DFT results

Within r2SCAN meta-GGA, the (001) surface plane of Au$_{2}$Cu$_{13}$ (P-1) (d$_{slab}$ = 11.0 Å) is found to have an electronic DOS in a window of about ±0.2 eV centered on the Fermi energy of 0.312 states/eV per atom. Within vdW-DF3-opt2, Mo$_{3}$Cr (P4/mmm) (remark: doubtful) is found to have an electronic DOS in a window of about ±0.2 eV centered on the Fermi energy of 0.616 states/eV per atom. The (001) surface plane of Nb$_{5}$Ru$_{6}$Pd (Immm) (d$_{slab}$ = 12.7 Å) was studied in HSEsol, where its electronic DOS in a window of about ±0.2 eV centered on the Fermi energy equals 0.540 states/eV per atom. The (11-20) surface plane of Ti$_{2}$In$_{2}$N (R-3m) (d$_{slab}$ = 9.4 Å) was studied in r2SCAN meta-GGA, where its electronic DOS in a window of about ±0.2 eV centered on the Fermi energy equals 0.520 states/eV per atom. CsCo$_{2}$P$_{2}$ (I4/mmm) was studied in OFR2, where its electronic DOS in a window of about ±0.2 eV centered on the Fermi energy equals 0.511 states/eV per atom. Within AM05, the (111) surface of Co3Pd (Pm-3m) (8.3 Å film) is found to have an electronic DOS in a window of about ±0.2 eV centered on the Fermi energy of 1.083 states/eV per atom, a DOS spin polarization near E$_{F}$ of -72.83 % and a maximum local spin moment of 1.813 Bohr magnetons. The (100) surface plane of ScMnGe (P4/nmm) (d$_{slab}$ = 9.5 Å) was studied in r2SCAN meta-GGA, where its electronic DOS in a window of about ±0.2 eV centered on the Fermi energy equals 0.574 states/eV per atom, its DOS spin polarization near E$_{F}$ equals -4.89 % and its maximum local spin moment equals 3.500 Bohr magnetons. Within r2SCAN+D3(BJ), the (110) surface plane of Mg$_{4}$La$_{2}$PtAg (Amm2) (d$_{slab}$ = 9.7 Å) is found to have an electronic DOS in a window of about ±0.2 eV centered on the Fermi energy of 0.708 states/eV per atom. Within DFT-LDA, the (11-20) surface of Y4PtZn2Al (R-3m) (12.4 Å film) is found to have an electronic DOS in a window of about ±0.2 eV centered on the Fermi energy of 0.707 states/eV per atom. Within GGA-PBEsol, the (110) surface plane of Cs$_{2}$TaBr$_{2}$I$_{4}$ (C2/m) (d$_{slab}$ = 6.4 Å) is found to have an electronic DOS in a window of about ±0.2 eV centered on the Fermi energy of 1.123 states/eV per atom. Within N12, a (10-11)-oriented film of YSi$_{2}$ (slab thickness of about 8 Å) (remark: doubtful) is found to have an electronic DOS in a window of about ±0.2 eV centered on the Fermi energy of 0.352 states/eV per atom. Within r2SCAN meta-GGA, a (10-10) film of MgScCu2 (about 11 Å thick (on the ordered crystal's own axes), with Au for the outermost Cu) is found to have an electronic DOS in a window of about ±0.2 eV centered on the Fermi energy of 0.659 states/eV per atom. The (10-10) surface plane of Ti$_{3}$Ir$_{2}$NiGa$_{3}$ (P-62m) (d$_{slab}$ = 18.4 Å) was studied in vdW-DF-cx, where its electronic DOS in a window of about ±0.2 eV centered on the Fermi energy equals 0.597 states/eV per atom. Within GGA-PBEsol, the (110) surface of TiNbCN (I41md) (9.2 Å film) is found to have an electronic DOS in a window of about ±0.2 eV centered on the Fermi energy of 0.306 states/eV per atom. The (100) surface of Rb2NaHgF6 (I4/m) (9.2 Å film) was studied in GGA-PBEsol, where its electronic DOS in a window of about ±0.2 eV centered on the Fermi energy equals 0.938 states/eV per atom. A (110)-oriented film of NiFe (film thickness ~10 Å, {110}-oriented with respect to the parent cubic axes, Co in place of the outermost Fe) was studied in vdW-DF-cx, where its electronic DOS in a window of about ±0.2 eV centered on the Fermi energy equals 1.134 states/eV per atom, its DOS spin polarization near E$_{F}$ equals -70.46 % and its maximum local spin moment equals 2.614 Bohr magnetons.